Computed values

Ga3Al2P3S3 [Pmm2], S vacancy defect, Wyckoff 1b, (x, y, z) = (0, 0.5, 0.22)
functional: HSE06
remark: further charges may be stable
transition level (+2/0) above E_v: 0.52 eV
transition level (+2/0) below E_c: 2.15 eV

CsCdP3O9 [Pnma], O vacancy defect, Wyckoff position 4c at (0.36, 0.25, 0.57)
functional: DD-RSH-CAM
remark: further charges may be stable
transition level (+2/0) above E_v: 4.33 eV
transition level (+2/0) below E_c: 5.22 eV

Tl2(IO3)3 [P-1], H in an interstitial position
functional: DD-RSH-CAM
transition level (+1/-1) above E_v: 2.61 eV
transition level (+1/-1) below E_c: 1.23 eV

diamond cubic silicon, Mo in an interstitial position
functional: HSE06
donor level (+1/0) above E_v: 0.36 eV
donor ionization energy (+1/0): 0.78 eV
expt.: Si (Fd-3m): defect level above the valence band 0.28 eV (single crystal, for Mo, single donor, interstitial Mo, average of several groups' results), defect level above the valence band 0.28 eV (for Mo, donor, interstitial, activation energy)

zinc-blende GaAs [F-43m], P on Ga's site
functional: HSE06
double donor level (+2/+1) above E_v: 0.62 eV
double donor level (+2/+1) below E_c: 0.73 eV
donor level (+1/0) above E_v: 0.92 eV
donor ionization energy (+1/0): 0.43 eV

BaYCuTe3 [Cmcm], H in an interstitial position
functional: HSE06
transition level (+1/-1) above E_v: 0.69 eV
transition level (+1/-1) below E_c: 0.47 eV

CuZnGaSe3 [Cm], F on Se's site, site 2a at 0.5 0 0.76
functional: HSE06
transition level (+1/-1) above E_v: 1.05 eV
transition level (+1/-1) below E_c: 0.15 eV

bismuth copper oxyselenide [P4/nmm], H in an interstitial position
functional: HSE06
remark: further charges may be stable
transition level (+1/-1) above E_v: 1.07 eV
transition level (+1/-1) below E_c: 0.06 eV

antiperovskite Ca3BiN [Pm-3m], N vacancy
functional: DD-RSH-CAM
remark: further charges may be stable
double donor level (+2/+1) above E_v: 0.42 eV
double donor level (+2/+1) below E_c: 0.66 eV
donor level (+1/0) above E_v: 1.08 eV
donor ionization energy (+1/0): 0.00 eV

pyrite-type PtP2 [Pa-3], interstitial H
functional: HSE06
transition level (+1/-1) above E_v: 0.90 eV
transition level (+1/-1) below E_c: 0.78 eV

antimony selenide [C2/m], Te on the Sb site, 4i site at (0.3, 0, 0.86)
functional: HSE06
remark: further charges may be stable
transition level (+1/-1) above E_v: 0.77 eV
transition level (+1/-1) below E_c: 0.06 eV

LiAlSi2O6 [C2/c], Li vacancy defect
functional: DD-RSH-CAM
remark: further charges may be stable
donor level (+1/0) above E_v: 2.21 eV
donor ionization energy (+1/0): 7.76 eV

α-BaZn2As2 [Pnma], O on the As site, Wyckoff position 4c at (0.35, 0.25, 0.04)
functional: HSE06
transition level (+1/-1) above E_v: 0.59 eV
transition level (+1/-1) below E_c: 0.19 eV

Ag2Ga2SeS3 [C2], vanadium on the Ga site
functional: DD-RSH-CAM
acceptor ionization energy (0/-1): 2.27 eV
acceptor level (0/-1) below E_c: 0.27 eV

2H-WS2 [P63/mmc], Ti on W's site
functional: HSE06
remark: this method failed its lab check on such levels
acceptor ionization energy (0/-1): 0.24 eV

Ba2LaTaO6 [P21/c], La on Ta's site
functional: r²SCAN with HSE06 band edges
remark: further charges may be stable
transition level (0/-2) above E_v: 1.35 eV
transition level (0/-2) below E_c: 3.74 eV

tetragonal dysprosium niobate, W on the Nb site
functional: HSE06
remark: 4f levels left out
donor level (+1/0) above E_v: 3.93 eV
donor ionization energy (+1/0): 1.53 eV

amorphous Zr2Al2O7, Cr on the Al site, mean across sites
functional: HSE06
remark: this method failed its lab check; a learned potential made the glass; the carrier often lies away from the defect
triple donor level (+3/+2) above E_v: 0.85 eV
triple donor level (+3/+2) below E_c: 4.42 eV
transition level (+3/+1) above E_v: 0.91 eV
transition level (+3/+1) below E_c: 4.36 eV

β-barium orthotitanate, O self-interstitial
functional: r²SCAN with HSE06 band edges
double donor level (+2/+1) above E_v: 0.32 eV

corundum-type indium oxide, In vacancy defect
functional: HSE06
remark: further charges may be stable
double acceptor level (-1/-2) above E_v: 1.91 eV
double acceptor level (-1/-2) below E_c: 0.83 eV
triple acceptor level (-2/-3) above E_v: 1.91 eV
triple acceptor level (-2/-3) below E_c: 0.83 eV

Sr2BiV3O11 [P-1], Mn on the vanadium site, 2i site at (0.14, 0.11, 0.84)
functional: r²SCAN with HSE06 band edges
double acceptor level (-1/-2) above E_v: 3.15 eV
double acceptor level (-1/-2) below E_c: 0.90 eV

InGaAlSb3 [Imm2], Al vacancy defect
functional: HSE06
transition level (+1/-2) above E_v: 0.43 eV
transition level (+1/-2) below E_c: 0.51 eV
triple acceptor level (-2/-3) above E_v: 0.70 eV
triple acceptor level (-2/-3) below E_c: 0.24 eV

Cu2CdSiSe2S2 [C2], P on the Si site
functional: HSE06
donor level (+1/0) above E_v: 1.51 eV
donor ionization energy (+1/0): 0.35 eV
acceptor ionization energy (0/-1): 1.58 eV
acceptor level (0/-1) below E_c: 0.28 eV

Cd3ZnSe4 [P-43m], interstitial Cd
functional: r²SCAN+rVV10 with HSE06 band edges
remark: further charges may be stable
double donor level (+2/+1) above E_v: 1.63 eV
double donor level (+2/+1) below E_c: 0.06 eV
donor level (+1/0) above E_v: 1.68 eV
donor ionization energy (+1/0): 0.02 eV